DFT results

Compound	System	Method	Remark	Average Z*_Born(Al) [e]	Average Z*_Born(Hf) [e]	Average Z*_Born(O) [e]
tetragonal (P42/nmc) phase of HfO2 doped with Al on 6.25% of cation sites, with 1.56% of the O sites vacant for charge compensation	clamped to the polar phase's (001) plane at -3% biaxial strain, in its own lowest orientation, one quasi-random Hf30Al2O63 cell	r2SCAN+rVV10	the tetragonal cell is distorted, and is tetragonal only on average	3.08	5.17	-2.56
tetragonal (P42/nmc) phase of HfO2 doped with Al on 12.5% of cation sites, with 3.12% of the O sites vacant for charge compensation	clamped to the polar phase's (111) plane at 0% biaxial strain, in its own lowest orientation, one quasi-random Hf28Al4O62 cell	r2SCAN+rVV10	the tetragonal cell is distorted, and is tetragonal only on average	3.12	5.10	-2.50